We ran SevenNet-l3i5 (machine-learned potential) on GeSi3VW (P4mm, no. 99) (remark: without LO-TO splitting) and found that its highest phonon wavenumber at q = 0 (without LO–TO splitting) is 477 1/cm.